Simulation summary

Within r2SCAN+rVV10, the ordered ZnSe0.5Te0.5 (110) surface in I-42d (6.2 Å thick) is found to have a calculated E_g (direct) of 2.254 eV. When bulk ZnSe0.5Te0.5 (alloy, F-43m) is measured, the band gap is 2.3 eV.